formula; space group; theory; result
Hg₄SiS₆; Cc, no. 9; DFT (r2SCAN); "mean Bader basin volume (Hg) 23.6 Å³; mean Bader basin volume (Si) 5.5 Å³; mean Bader basin volume (S) 27.1 Å³"
Sc3PdZn8; R3m; DFT (r2SCAN); "mean Bader basin volume (Sc) 11.9 Å³; mean Bader basin volume (Pd) 21.3 Å³; mean Bader basin volume (Zn) 16.5 Å³"
Th₂Re₂Si₂C; C2/m, no. 12; DFT (r2SCAN); "mean Bader basin volume (Th) 21.6 Å³; mean Bader basin volume (Re) 20.0 Å³; mean Bader basin volume (Si) 17.3 Å³; mean Bader basin volume (C) 12.0 Å³"
BaSrTi2O6; P4/mmm; DFT (r2SCAN); "mean Bader basin volume (Ba) 20.1 Å³; mean Bader basin volume (Sr) 15.5 Å³; mean Bader basin volume (Ti) 6.8 Å³; mean Bader basin volume (O) 12.3 Å³"
CaHgSn; P6₃/mmc, no. 194; DFT (r2SCAN); "mean Bader basin volume (Ca) 15.7 Å³; mean Bader basin volume (Hg) 31.8 Å³; mean Bader basin volume (Sn) 35.1 Å³"
Pr₅Sn₃; P6₃/mcm, no. 193; DFT (r2SCAN); "mean Bader basin volume (Pr) 27.2 Å³; mean Bader basin volume (Sn) 42.3 Å³"
Sc3ZnIn2; P4/mmm; DFT (r2SCAN); "mean Bader basin volume (Sc) 13.2 Å³; mean Bader basin volume (Zn) 24.5 Å³; mean Bader basin volume (In) 30.9 Å³"
Ni₄AlGe; Pmc2₁, no. 26; DFT (r2SCAN); "mean Bader basin volume (Ni) 12.5 Å³; mean Bader basin volume (Al) 5.3 Å³; mean Bader basin volume (Ge) 12.6 Å³"